Calculated properties

| formula | space group | system | method | result |
|---|---|---|---|---|
| Nb<sub>2</sub>SSe<sub>3</sub> | P3m1, no. 156 | - | DFT (r2SCAN) | electronic density of states near the Fermi level (within about 0.2 eV) 0.880 states/eV per atom |
| indium arsenide (InAs) | P6<sub>3</sub>/mmc, no. 194 | - | optB88-vdW | electronic density of states near the Fermi level (within about 0.2 eV) 0.454 states/eV per atom; average v<sub>F</sub> 7.346 10⁵ m/s; relative energy vs. the wurtzite polymorph 198.6 meV/atom |
| tungsten pentoxide (W<sub>2</sub>O<sub>5</sub>) | Cmmm, no. 65 | biaxial ε<sub>∥</sub> = +1%, (001) plane | rev-vdW-DF2 | electronic density of states near the Fermi level (within about 0.2 eV) 0.273 states/eV per atom; strain energy 3.923 meV/atom; mean in-plane normal stress in the tension-positive convention 5.058 GPa |
| Pt3NiSi4 | Pm | - | DFT-PBE | electronic density of states near the Fermi level (within about 0.2 eV) 0.280 states/eV per atom |